Computed values

an O vacancy with added F near the interface of amorphous SiO2 on amorphous InGaZnO4, 6.3 Å into the amorphous InGaZnO4 from interface 2 by r2SCAN (remark: one site in one model; shallow levels aren't counted) -> charge state stable throughout the band gap of amorphous InGaZnO₄ 1 e
hydrogen interstitial near the heterointerface of an amorphous Al₂O₃ film on amorphous InGaZnO₄, amorphous InGaZnO₄ layer, 2.1 Å away from interface 1, bonded to 1 oxygen when the charge is +1 and to 1 zinc when it is -1 by HSE06 (remark: one site in one model; shallow levels aren't counted) -> charge state stable throughout the band gap of amorphous InGaZnO₄ 1 e
O vacancy with added H near the amorphous HfO₂/amorphous InGaZnO₄ interface, at a depth of 1.9 Å in amorphous HfO₂ from interface 1 by TASK (remark: one site in one model; shallow levels aren't counted; the passivant doesn't stay bonded at the defect; includes a wider rearrangement of the stack) -> charge state stable throughout the band gap of amorphous InGaZnO₄ 3 e